Calculated properties

Q: What does r2SCAN give for a neutral vacant Al site (Va_Al) (site 2 of 2) in rhombohedral BaPtAl2 (R3m, No. 160) (periodic cell with 32 atoms)?
A: The density of states within about 0.4 eV of the Fermi level is 0.612 states/eV per atom.

Q: What does r2SCAN+rVV10 give for Ag3Sn (P63/mmc)?
A: The density of states within about 0.4 eV of the Fermi level is 0.250 states/eV per atom.

Q: What does r2SCAN give for an Y-on-Ca substitution (Y_Ca) (site 1 of 2) in tetragonal Ca2InGaN2 (P4mm, No. 99) (substituted fraction x = 1/8) (remark: doubtful)?
A: The density of states within about 0.4 eV of the Fermi level is 0.099 states/eV per atom.

Task: estimate the r2SCAN result for Cu substituting for Ru (site 1 of 4) in Ru7CoAl8 (Cmmm) (1 in 14).
Answer: density of states within about 0.4 eV of the Fermi level 0.630 states/eV per atom